First-principles data

## wurtzite AlN (space group P63mc), Si on N's site, net spin 1 μB at charge 0 and 0 μB at charge -1
hybrid DFT (HSE06) results
remark: such barriers missed their lab check, and real ones can be far lower
ΔEb for electron capture, q = 0 (classical, from potential energy curves along the configuration coordinate): 1.40 eV
nonradiative electron capture barrier in the Marcus approximation, charge state 0 before capture: 1.40 eV
activation barrier for capture of a hole at charge -1, Marcus model: 1.81 eV

## c-Si, Au interstitial (Auᵢ), lowest-energy structure taken separately for each charge
hybrid DFT (HSE06) results
lowest principal value of the force dipole tensor at defect charge q = +1, Fermi level at the top of the valence band (positive when it dilates the crystal): 8.8 eV
intermediate principal value of the elastic dipole tensor (positive = expansive) for charge state +1, Fermi level at the VBM: 12.4 eV
largest principal value of the elastic dipole tensor in charge state +1 with the Fermi level at the VBM (positive for lattice expansion): 12.4 eV

## MoCp(NO) adsorbed on Mo(110)
rev-vdW-DF2 results
remark: this method missed its lab check
formation energy referenced to solid Mo and gas-phase CH₄, NH₃, H₂O and H₂: 4.88 eV

## BuSH adsorbed on amorphous Si2N2O with 1.7 NH2, 3.4 OH and 3.4 NH per nm², molecular adsorbate, areal density 0.85 nm⁻²
HSE06-D3//r²SCAN+rVV10 results
remark: not checked against measurements; one small patch, and a learned potential made the glass; the surface is metastable, as it has a lower form
ΔE_ads (negative means binding): -0.78 eV

## a-InGaO (In:Ga = 3:1), In atom (bonded to 6 O; 3.46 Å from the defect) at interstitial H (charge -1; as a hydroxyl; nearest metals In at 2.6 Å, In at 2.6 Å, In at 3.2 Å, Ga at 3.2 Å and In at 3.3 Å)
LAK on r²SCAN geometries results
remark: such values missed their lab check, which had only other elements; a learned potential made the glass; it may ionize in a larger cell; metals trap two of the electrons, and in HSE06 such forms are almost never as stable as charge +1
C_Q(¹¹⁵In): -194 MHz

## anatase TiO₂, Ti-site Ge (GeTi), lowest-energy structure taken separately for each charge
DD-r²SCAN results
remark: the supercell may bias an open shell's anisotropy; not checked against measurements
dE_f/dε_∥ ((001) biaxial strain, tension positive, charge state +1, EF = E_VBM): 43 meV/%
strain derivative of the defect formation energy for uniaxial stress along [100] (tensile strain positive), charge state +1, EF at the VBM, minimum over defect orientations: -1 meV/%
maximum strain derivative of the defect formation energy over orientations, uniaxial tension along [100], charge state +1, Fermi level at the VBM: 36 meV/%

## the reaction AlFI* → AlI* + F* on Al/Ir-terminated IrAl(110)
harmonic transition-state theory on optB88-vdW//rev-vdW-DF2 results
remark: the same calculation in rev-vdW-DF2 missed its lab check on barriers
log10 of the forward rate constant in s⁻¹ at 200 °C: 1.5
log10 of the forward rate constant in s⁻¹ at 300 °C: 3.3
log10 of the forward rate constant in s⁻¹ at 400 °C: 4.7
base-10 logarithm of the per-site reverse rate constant in s⁻¹ at 300 °C and unit coverages: 10.3

## low-density a-InGaZnO₄ (ρ = 5.53 g/cm³), Ga atom (neighbours O at 1.83, 1.83 and 1.86 Å; H at 1.63 Å; nearest metal Zn at 3.09 Å; 1.63 Å from the defect) at an O vacancy holding two H (charge 0; as two H on metals; the missing O was bonded to 1 Ga and 2 Zn; nearest metals Zn at 1.7 Å, Ga at 2.2 Å, Zn at 2.6 Å, Zn at 3.3 Å and Ga at 3.7 Å)
HSE06 on r²SCAN geometries results
remark: such values missed their lab check; a learned potential made the glass; includes a lasting rearrangement of the glass
⁷¹Ga quadrupole coupling constant (C_Q): 7.8 MHz
electric-field-gradient (EFG) asymmetry η: 0.75

## ScSi(010) slab with one I atom substituted at the Si site 5.4 Å below its Sc-terminated surface, axes c < a < b
RPBE on rescaled rev-vdW-DF2 geometries results
remark: the same calculation in rev-vdW-DF2 missed its lab check on pure metals
reaction energy for substituting I for Si, consuming HI(g) and yielding ½ H₂(g) and Si(s): 2.71 eV

## m-HfO₂, Ir interstitial (Irᵢ), charge +3, atom: O with 1 Ir at 2.05 Å and 3 Hf at 2.13 to 2.22 Å, 2.0 Å from the defect
HSE06 ΔSCF on r²SCAN geometries results
remark: such values missed their lab check
O 1s core-level shift relative to the same site in the perfect crystal: 1.58 eV
O 1s core-level shift with respect to the site-averaged pristine bulk value: 1.32 eV

## adsorbate-free W (110) facet, surface W atom (bonded to 10 W, and to F of the adsorbate; level with the adsorbate-free surface's top heavy atom; one of 2 alike) beside reacted hexafluorobutadiene (split into 3 × F (on W) and C4F3 (on W)), adsorption density 0.88 nm⁻²
r²SCAN ΔSCF on r²SCAN+rVV10 geometries results
remark: its lab check passed, but had no case like this; other products may be lower
W 4f7/2 XPS peak position on a Fermi-referenced binding-energy scale calibrated with one measured line: 31.34 eV
W 4f7/2 CLS relative to the substrate component: -0.05 eV
initial-state contribution to the W 4f7/2 core-level shift relative to the substrate peak: 0.12 eV
relaxation contribution to the W 4f7/2 chemical shift with respect to the substrate peak: -0.17 eV

## SiO₂/Si₀.₇₅Ge₀.₂₅(001) stack with the Si₀.₇₅Ge₀.₂₅ coherently strained to silicon, Si atom (bonded to 2 O at 1.63 to 1.83 Å and 2 Si at 2.36 to 2.37 Å; 2.4 Å from the defect's centre; 0.7 Å into the Si0.75Ge0.25 from the interface) at interstitial H (charge +1; 1.0 Å into the amorphous SiO2 from the interface) in a stack
HSE06 ΔSCF results
remark: atoms' shifts narrowly missed their lab check; one small model of the interface; the alloy is an ordered stand-in; the frozen core made Si's shifts 12% too large in test molecules
EB(Si 2p, with defect) − EB(Si 2p, same atom without defect): 0.94 eV

## MoO2Cl2 adsorbed on hydroxylated monoclinic ZrO2(-111), with 4.5 bridging OH per nm², coverage 0.75 per nm², intact
RPA+rSE@PBEsol//r²SCAN+rVV10 results
remark: not checked against measurements; a bond of the surface opens
ΔE_ads (negative means binding): -2.70 eV

## gas-phase dissociation Sn(nBu)Cl3⁻ → SnCl3 + nBu⁻
ωB97M-V//ωB97X-D3(BJ) results
remark: not checked against measurements
ΔE of dissociation at 0 K: 4.61 eV

## Ni/Si-terminated NiSi(111) with one Ni atom 4.0 Å below the surface replaced by F, unit cell with b < a < c, F leaves the site during geometry optimization
BEEF-vdW on rescaled rev-vdW-DF2 geometries results
remark: the same calculation in rev-vdW-DF2 missed its lab check on pure metals
substitution energy with F referenced to HF(g) − ½ H₂(g) and Ni to ferromagnetic bulk Ni: 3.25 eV

## ligand redistribution HfF₄(g) + Al(CH₃)₂Cl(g) → HfClF₃(g) + Al(CH₃)₂F(g)
ωB97X-D3(BJ) results
length of the first reactant's hafnium–fluorine bond undergoing reaction: 1.90 Å
MBO of the reacting Hf–F bond in reactant 1: 0.98
Hirshfeld charge q_Hf in reactant 1: 1.07 e
reacting Al-Cl bond distance in reactant 2: 2.11 Å
Mayer bond order in reactant 2 of the Al–Cl bond involved in the reaction: 1.14
Hirshfeld partial charge on the Al atom of the second reactant: 0.58 e

## SiC (space group #186), recoil event initiated on the silicon sublattice, 4H polytype, PKA on one of the inequivalent sites, coordinated by 4 C, 192-atom supercell at 0 K, recoil direction about 3° from [101̄0] and 17° from the direction to a bonded neighbor, impact parameter 0.5 Å with the C atom 1.8 Å ahead
r²SCAN molecular dynamics results
remark: not checked against measurements
Ed (any lasting lattice damage): 23.7 eV
minimum recoil energy to create a vacancy–interstitial pair of either the recoiling atom or another atom: 26.0 eV

## tetragonal GeO₂, Ge-site Mg (MgGe)
DD-RSH-CAM results
FWHM at 300 K of the luminescence from electron capture by a centre of charge -1: 0.79 eV

## (N_O + H) near the a-SiO₂/a-InGaZnO₄ interface (model 2), z = 1.5 Å into amorphous InGaZnO₄, with z = 0 at interface 1
hybrid DFT (HSE06) results
remark: one site in one model; the passivant doesn't stay bonded at the defect; this method missed its lab check
isotropic HFCC (14N) of the atom with the largest spin population, charge state +1: 34.2 MHz

## isolated neutral Kr–Ba atom pair, lowest electronic state identified
scalar-relativistic r²SCAN results
energy gap between the two lowest electronic configurations found at 0.35 Å: 0.89 eV
energy gap between the two lowest electronic configurations found at 0.4 Å: 0.40 eV
energy gap between the two lowest electronic configurations found at 0.45 Å: 0.65 eV
energy gap between the two lowest electronic configurations found at 0.5 Å: 0.14 eV
energy gap between the two lowest electronic configurations found at 0.6 Å: 0.85 eV
energy gap between the two lowest electronic configurations found at 1 Å: 0.69 eV

## otherwise clean Ge(001)-(2×1) surface, reaction SiH2Cl* → SiHCl* + H* (decomposition of an adsorbed fragment; the group's H moves to a surface Ge atom that is bonded to its site, and its Si atom bonds to a surface Ge atom that is bonded to its site) at neighbouring atoms of two dimers in one row (Ge-SiH2Cl and Ge-Cl), A = 2.56 nm² per surface cell
r²SCAN+rVV10 results
remark: a state with two lone dangling bonds may have a lower, spin-polarized form
zero-point vibrational contribution to the energy of reaction: -0.02 eV

## dissociation of adsorbed Al(N(CH₃)₂)F₂ into adsorbed AlF₂ and adsorbed N(CH₃)₂ on Al/Co-terminated CoAl(110)
r²SCAN+rVV10//rev-vdW-DF2 results
remark: the same calculation in rev-vdW-DF2 missed its lab check; the slab's lower magnetic state isn't used
energy barrier for the surface reaction from the adsorbed initial state: 0.54 eV
transition-state energy relative to the gas-phase reactant: -1.88 eV

## wurtzite-type AlN with magnesium substituted on 8.33% and silicon on 8.33% of the cation sites, (0001) film, biaxial strain ε = +3%, one quasi-random cation arrangement in an Al₄₀Mg₄Si₄N₄₈ cell
r²SCAN+rVV10 results
mass per unit volume: 3.127 g/cc
effective polar phonon frequency perpendicular to c: 611 cm⁻¹
effective polar phonon frequency (∥ c): 577 cm⁻¹

## silylation channel of the gas-phase AlH(CH₃)₂ + Si₂Cl₆ reaction leading to AlH(SiCl₃)(CH₃) + SiCl₃CH₃
transition-state theory with Eckart tunneling on PBE0-D3(BJ)//ωB97X-D3(BJ) results
remark: not checked against measurements
log10 of the high-pressure-limit rate constant (cm³ molecule⁻¹ s⁻¹) at 100 °C: -27.8
log10 of the high-pressure-limit rate constant (cm³ molecule⁻¹ s⁻¹) at 200 °C: -25.2
log10 of the high-pressure-limit rate constant (cm³ molecule⁻¹ s⁻¹) at 300 °C: -23.5
log10 of the high-pressure-limit rate constant (cm³ molecule⁻¹ s⁻¹) at 400 °C: -22.3

## gaseous MoBr2(CO)4, name: dibromotetracarbonylmolybdenum
ωB97M-V without VV10//ωB97X-D3(BJ) results
dipole moment: 0.00 D

## TiTaN2 (space group I41/amd), W on Ta's site, an ordered alloy
optB86b-vdW on r²SCAN geometries results
remark: not checked against measurements
heat of solution of tungsten (references: bulk W and bulk Ta): 2.21 eV

## gas-phase reaction SiH3OCH3 → SiHOCH3 + H2
transition-state theory on ωB97M(2)//PBE0-D3(BJ) with Lindemann falloff results
remark: the same calculation in ωB97M-V missed its lab check on main-group rates
log10(k/s⁻¹) at 300 °C and 100 Pa N₂: -11.7

## amorphous form of HfF₄, reaction HfH2* + F* + H2(g) → HfH3* + HF(g) at a top Hf atom (originally bonded to 6 F), surface area of 1.39 nm² per cell
HSE06-D3(BJ)//r²SCAN+rVV10 results
remark: not checked against measurements; includes a rearrangement of the surface; one site of one small amorphous model
reaction energy ΔE for taking up the ligand: 1.67 eV

## acetylacetone (enol) adsorbed on bare β-Si3N4(0001), molecular adsorbate, areal density 0.67 nm⁻²
CCSD(T)-corrected RPA+rSE//r²SCAN+rVV10 results
remark: not checked against measurements; the surface is metastable, as it has a lower form; at best metastable, as a reacted form is lower in r2SCAN+rVV10
ΔE_ads (negative means binding): -3.98 eV

## product complex for the gas-phase abstraction reaction RuCl₄ + SiCl₃ → RuCl₃ + SiCl₄, doublet spin state
r²SCAN-D4//ωB97X-D3(BJ) results
remark: not checked against measurements; a ground state's spin is unsure
enthalpy minus the summed enthalpies of the isolated reactants, all at 298 K: -164.8 kJ/mol

## CH₃C(CH)C(CH₂)(CH₃)O/Ru(0001) adsorption system
r²SCAN+rVV10//rev-vdW-DF2 results
remark: the same calculation in rev-vdW-DF2 missed its lab check
energy of formation from CH₄(g), H₂O(g) and H₂(g): 4.58 eV

## bimolecular oxidative-addition reaction between Co(CO)₃(g) and SiH₂Cl₂(g) producing Co(SiH₂Cl)Cl(CO)₃(g)
transition-state theory with Eckart tunneling on PW6B95-D3(BJ)//ωB97X-D3(BJ) results
remark: the same calculation in ωB97M-V missed its lab check on rates; may be far slower at low pressure
log10 of the high-pressure-limit rate constant (cm³ molecule⁻¹ s⁻¹) at 100 °C: -15.8
log10 of the high-pressure-limit rate constant (cm³ molecule⁻¹ s⁻¹) at 200 °C: -15.6
log10 of the high-pressure-limit rate constant (cm³ molecule⁻¹ s⁻¹) at 300 °C: -15.4
log10 of the high-pressure-limit rate constant (cm³ molecule⁻¹ s⁻¹) at 400 °C: -15.3